{"compound": "Ge3N4", "space_group": "I-43d", "system": "neutral Ge vacancy, 28-atom cell", "method": "HSE", "remark": "doubtful", "theoretical widest gap near the Fermi level [eV]": 1.550}
{"compound": "tetragonal platinum monosulfide", "system": "arsenic dopant on a sulfur site (As_{S}), under -1% of biaxial strain in the (001) plane, 1 in 16", "method": "mBJ", "theoretical widest gap near the Fermi level [eV]": 0.837, "theoretical gap between filled and empty levels [eV]": 0.000, "experiment": "undoped PtS (P42/mmc): optical gap 0.8 eV (300 K, direct)"}